DFT results

Formula	Symmetry	System	Functional	Remark	Result
reaction Mo(CH2CHCH2)Cp(CO)2* + O* → MoCp(CO)2* + CH2CH(CH2)O* on Mo(110) precovered with 9.1 O per nm²	-	1.75 nm² surface supercell	harmonic transition-state theory on r²SCAN+rVV10//rev-vdW-DF2	the same calculation in rev-vdW-DF2 missed its lab check on clean surfaces' barriers; the barrier may be too high, as the path starts above the reactants' lowest state; the layer rearranges into a higher form than its reference, and a lower one may exist; the barrier may be too low, as DFT didn't follow the whole path; DFT didn't follow the whole path; may be too fast, as any rise to the separated fragments isn't counted	log10 of the forward rate constant in s⁻¹ at 200 °C, per site at unit coverages -11.2; log10 of the forward rate constant in s⁻¹ at 300 °C, per site at unit coverages -7.1; log10 of the forward rate constant in s⁻¹ at 400 °C, per site at unit coverages -4.2
Si–N bond cleavage in Si(NHSiH$_3$)F$_2$-NHSiH$_3$ (a silicon nitride cluster model) by HF$_2$⁻ with NH$_4$⁺ in aqueous solution	-	explicit solvation by 3 extra waters, 1 molar etchant in preassociated form, associative channel	B3LYP-D4/C-PCM	this method missed its lab check; ωB97M-V's Si-N barriers are far below those from measured etch rates	Gibbs energy change at 25 °C on going from the structure at the foot of the ωB97M-V barrier to the one at its top 36.9 kJ/mol
hydroxylated α-cristobalite SiO$_2$(101) (single silanols, 4.9 OH/nm²)	-	band of the bend of OH bonded to Hf (mixed with the bend of OH bonded to Hf and Si; one mode per cell) at the reacting site after the step Hf-O-H* + SiCl4 → Hf-O-SiCl3* + HCl (earlier: HfCl4 binds at O-H and loses Cl as HCl, then H2O replaces the grafted group's Cl with OH, releasing HCl (three times)), 1.6 nm² supercell	DFT (PBEsol)	not checked against measurements; another conformer than in r2SCAN+rVV10; a dipole slope is far from the other methods'; the product may have lower forms; less sure, as it couples to atoms that were held	IR intensity per cell from the dynamic dipole normal to the surface 9.5 km/mol
hexagonal 2H-WSe$_2$ (P63/mmc) with Se sites 2.08% occupied by Sb (6.7×10²⁰ dopants/cm³)	-	regular array of neutral impurities in a bulk layered crystal clamped at its undoped r2SCAN+rVV10 lattice	r²SCAN+rVV10	not checked against measurements; rough, as the carriers share unlike valleys	⟨Δa/a⟩ expected on full cell relaxation 0.093 %; c-axis lattice strain upon cell relaxation -0.129 %; lattice strain perpendicular to the c axis upon cell relaxation 0.205 %; dopant-induced linear strain normalized to dopant density 1.39 Å^3; computed lattice-strain contribution to the doping-induced band gap change -0.008 eV
Si$_2$N$_2$O (disilicon dinitride oxide)	Cmc2$_1$	Si-site Bi (BiSi), spin magnetic moments of 1 and 0 μB in charge states 0 and -1, respectively	DD-r²SCAN + one-dimensional multiphonon theory with HSE06 coupling	from an extrapolated curve; other routes probably dominate; depends on where the coupling is taken; such values missed their lab check badly, and real capture can be far faster	hole trapping cross-section at room temperature, direct multiphonon mechanism, trap charge -1 before capture 7.4e-22 cm²
WC (tungsten carbide)	P-6m2	vacancy-assisted Ta migration, at a W lattice site with a paired W vacancy, rich limits bounded by the pure elements or by spontaneously forming vacancies, no competing compounds included	r2SCAN meta-GGA	this method missed its lab check; diffusion in real samples may be far faster	activation energy of diffusion with equilibrium vacancies, W-rich 10.18 eV; activation energy of diffusion with equilibrium vacancies, C-rich 9.72 eV
single Nb adatom on the hydroxylated (0001) surface of α-Al$_2$O$_3$, 15.3 bridging OH groups per square nanometre	-	unreacted with the surface	rev-vdW-DF2	the same calculation in r2SCAN+rVV10 missed its lab check; rests on an intact structure that is metastable against reacting with the surface; the program warned about an electronic state	energy released on adsorbing a free atom from vacuum (positive if exothermic) 1.48 eV
amorphous Ga-Zn oxide (Ga:Zn = 1:5)	-	O atom (neighbours Zn at 1.84 Å (which has 4 O), Zn at 1.98 Å (4 O), Zn at 1.99 Å (4 O), Zn at 2.09 Å (4 O)), defect-free, quenched sample 5, 1 eV broadening, energy scale calibrated to ZnO's measured peak	r²SCAN with half a core hole	not checked against measurements; a learned potential made the glass	oxygen K-edge photoabsorption cross section at peak 1 of 3 1.20 Mb; peak absorption cross section at the oxygen K edge (2nd peak out of 3) 0.82 Mb; O K-edge XANES peak cross-section (peak 3 of 3) 0.49 Mb